a substrate-free ZrO2 film 6 cation layers thick, cut parallel to the (001) plane of the non-polar Pbcn crystal (indexed in a 5.0 × 5.6 × 5.2 Å basis, double-sided H2O adsorption, 2 per side per 28 Å² cell) was studied in one-shot HSE06 on r²SCAN+rVV10 orbitals and geometries (remark: not checked against measurements; the Pbcn crystal isn't quite a minimum; it may have no barrier to the lower form; only metastable), where its relative energy (references: bulk monoclinic P21/c and free H2O, 0 K) equals 70.3 meV per cation. a substrate-free Hf0.5Zr0.5O2 film 5 cation layers thick, cut parallel to the (111) plane of the non-polar Pbcn crystal (cations ordered in alternating Hf and Zr planes, 2 H2O added to each face of the 48 Å² surface cell, Miller indices for a 4.9 × 5.7 × 5.2 Å cell) was studied in r²SCAN on r²SCAN+rVV10 geometries (remark: not checked against measurements), where its relative energy (references: bulk monoclinic P21/c and free H2O, 0 K) equals 178.7 meV per cation and its ΔE_bulk of the parent phase relative to the m-phase (P21/c) equals 107.4 meV per cation.